Within DFT (r2SCAN), an O vacancy with added NH near the interface of amorphous HfO2 on amorphous In2O3 (distance from interface 1 into the amorphous HfO2: 1.0 Å) (remark: one site in one model; a metastable level in HSE06; the passivant doesn't stay bonded at the defect; its depth differs with its charge; the same calculation in HSE06 missed its lab check) is found to have a transition level above valence band of amorphous In2O3 (+3/+2) of 0.83 eV.